Computed values

We ran RPBE on rescaled r²SCAN geometries on a suspended (101)-oriented film, 0.33 nm in thickness, of Pt$_{2}$Si (I4/mmm) (3-atomic-layer slab, Pt-terminated on both sides, unrelaxed spacing of 0.82 Å to the subsurface Si layer) (remark: not checked against measurements) and found that its energy per atom relative to the bulk crystal at 0 K is 0.728 eV/atom and its effective surface energy γ$_{eff}$ at 0 K (excess energy per nominal area) is 1.21 J m-2. When a suspended (110)-oriented film, 2.33 nm in thickness, of OsAl (Pm$\bar{3}$m) (thickness of 11 atomic planes) is calculated with DFT (r2SCAN) (remark: not checked against measurements), the energy per atom relative to the bulk crystal at 0 K is 0.191 eV/atom and the effective surface energy γ$_{eff}$ at 0 K (excess energy per nominal area) is 2.64 J m-2.